Calculated properties

At the r2SCAN+rVV10 level, Au2YTe3 (C2/m, #12) shows a V/N of 28.6 Å³/atom.
According to r²SCAN, mullite-type Al2Ga2Bi2O9 has a V/N of 12.6 Å³/atom.
According to r2SCAN+U+rVV10, Cr3SBr4Cl3 (P3m1, #156) has an in-plane (ab) electron effective mass of 1.3 m₀ and an effective electron mass in the c direction of 5.3 m₀.
At the r²SCAN level, filled skutterudite Fe4YP12 shows a N(EF) of 0.37 per eV per atom.
At the r²SCAN level, CuZr2 (C2/m, #12) shows an absorptive part of the interband relative permittivity at 0.5 eV of 77, an absorptive part of the interband relative permittivity at 0.75 eV of 48, an absorptive part of the interband relative permittivity at 1 eV of 45, an absorptive part of the interband relative permittivity at 1.25 eV of 38, an absorptive part of the interband relative permittivity at 1.5 eV of 36 and an absorptive part of the interband relative permittivity at 2 eV of 22.
According to r²SCAN, AgBiSCl2 (Cmcm) has a Vzz(Ag) of -16.3 ×10²¹ V/m², a η of the EFG at Ag of 0.14, a Vzz(Bi) of 42.6 ×10²¹ V/m², a η of the EFG at Bi of 0.24, a Bi quadrupolar coupling magnitude of 435 MHz and a frequency of the uppermost Bi NQR line of 72.2 MHz.
At the r²SCAN level, Rh4SrB (P6/mmm, #191) shows an average QTAIM atomic volume of Sr of 16.6 Å³, an average QTAIM atomic volume of Rh of 17.6 Å³ and an average QTAIM atomic volume of B of 7.0 Å³.
At the r²SCAN level, Ga9Zr2Mg (P4/mmm, #123) shows an optical dielectric constant (real part, 633 nm) of -13 and a dielectric loss factor ε″ at 633 nm wavelength of 31.
According to r2SCAN+rVV10, LiCrGeS3 (P21/m) has a maximum local spin magnetic moment μ_spin within a sphere of 2.70 Bohr magnetons.
At the r2SCAN+U shifted to the HSE06 gap level, VB4O7 (Cmcm) shows a real part of the refractive index for E ∥ a at 589 nm of 1.76, a refractive index along the b axis at 589 nm of 1.75 and a refractive index at 589 nm for light polarized along c of 1.78.
According to r²SCAN, BaRh6Bi4 (P-6m2) has a L* (CIELAB colour) of 78, an a* value of 0.00, a CIELAB yellow-blue coordinate b* of 5 and a C*ab of 5.
At the r²SCAN level, PdAg6F8 (P-31m, #162) shows an average QTAIM atomic volume of Ag of 17.9 Å³, an average QTAIM atomic volume of Pd of 14.1 Å³ and an average QTAIM atomic volume of F of 12.1 Å³.
According to r2SCAN+rVV10, InSr3O (C2/m, #12) has an average net Bader charge per Sr atom of 1.20 e, an average net Bader charge per In atom of -2.03 e and an average net Bader charge per O atom of -1.57 e.
At the r²SCAN level, RuCo2La6 (C2/m, #12) shows a Vzz(Co) of -9.10 ×10²¹ V/m², a η of the EFG at Co of 0.34, a Co quadrupolar coupling magnitude of 92.4 MHz, a frequency of the uppermost Co NQR line of 19.6 MHz, a Vzz(Ru) of -4.60 ×10²¹ V/m² and a η of the EFG at Ru of 0.28.
According to r²SCAN, KZn2BO3Br2 (R32, #155) has an in-plane (ab) electron effective mass of 0.47 m₀ and an effective electron mass in the c direction of 0.43 m₀.
At the r²SCAN level, Al8W2V (C2/m, #12) shows an enthalpy of formation of -0.23 eV per atom.
At the r²SCAN level, In4Zn3MgCa2 (P-4m2, #115) shows an average net Bader charge per Ca atom of 1.40 e, an average net Bader charge per Mg atom of 1.46 e, an average net Bader charge per Zn atom of -0.47 e and an average net Bader charge per In atom of -0.71 e.
At the r2SCAN+rVV10 shifted to the HSE06 gap level, Sr3Ba3As2P4 (P-62m, #189) shows a refractive index at 589 nm (E ⊥ c) of 2.99 and a refractive index at 589 nm for light polarized along c of 3.77.
At the r²SCAN level, La4Si3 (I-43d) (remark: metallic, and in good metals electrons carry most of the heat) shows a K/G of 1.67, a longitudinal sound velocity of 4.23 km/s, a S-wave velocity VS of 2.44 km/s, a mean sound velocity vm of 2.71 km/s, a ΘD of 262 K and a κph,min of 0.53 W/m·K.
At the r²SCAN level, Pt9Pd2Fe (P4/mmm, #123) shows a nearest-neighbour Fe–Pt distance of 2.72 Å, a closest Pt–Pt contact distance of 2.72 Å and a nearest-neighbour Pd–Pt distance of 2.77 Å.
According to r²SCAN, GaAuAg4 (Amm2, #38) has a Fermi-level density of states g(EF) in the presence of SOC of 0.25 per eV per atom.
According to r²SCAN, Ru2LaAs2 (P4/nmm, #129) (remark: metallic, and in good metals electrons carry most of the heat) has a K/G of 2.80, a longitudinal sound velocity of 5.06 km/s, a S-wave velocity VS of 2.49 km/s, a mean sound velocity vm of 2.80 km/s, a ΘD of 315 K and a κph,min of 0.80 W/m·K.
At the r²SCAN level, Mo4N3 (Imm2) shows an enthalpy of formation of -0.46 eV per atom.
At the r²SCAN level, Y4IrGe3 (Pmm2) shows a reflectivity at 450 nm of 42 %, a reflectivity at 550 nm of 44 %, a reflectivity at 633 nm of 51 % and a reflectivity at 650 nm of 52 %.
According to r²SCAN, GaAuMgLa (F-43m, #216) has a nearest-neighbour La–Au distance of 3.09 Å, a nearest-neighbour La–Ga distance of 3.09 Å and a nearest-neighbour Mg–Au distance of 3.09 Å.
According to r²SCAN, ZnMg6Sr2 (C2/m, #12) has a modulus of elasticity in shear of 15.2 GPa, an elastic modulus (E) of 39.0 GPa, a Poisson's ratio ν of 0.29, a D_calc of 2.58 g/cm³, a hydrostatic bulk modulus of 30.4 GPa and a universal anisotropy index (5G_V/GR + KV/KR − 6) of 0.67.
At the r²SCAN level, AuYLa (P4/nmm, #129) shows a calculated E_gap with SO coupling of 0.00 eV.
According to r²SCAN, AlCo5Zr2B2 (P4/mbm, #127) has a V/N of 11.5 Å³/atom.
According to r2SCAN+rVV10, CdRb3Br5 (I4/mcm, #140) has a hole effective mass in the ab plane of 4.4 m₀ and a hole mass parallel to the c-axis of 6.1 m₀.
According to r²SCAN, La2Ir2In (C2/c) has a plasma frequency ωp of 2.26 eV, an rms band velocity at the Fermi level of 2.84 ×10⁵ m/s, a ρ·λ of 30.3 ×10⁻¹⁶ Ω m², a min. plasma freq. of 2.09 eV, a maximum plasma energy ħω_p of 2.52 eV and a resistivity–mean free path product along the best axis of 26.4 ×10⁻¹⁶ Ω m².
At the r²SCAN level, PrB6 (praseodymium hexaboride) (Pm-3m, #221) shows an absorptive part of the interband relative permittivity at 3 eV of 5.2 and an absorptive part of the interband relative permittivity at 5 eV of 9.1.
At the r2SCAN+U level, Ca2Co2B2P4O16(OH)2·4H2O (P-1) shows an absolute difference between majority- and minority-spin VBM energies of 0.28 eV and an energy of the other spin channel's band edge above the conduction band minimum of 1.38 eV.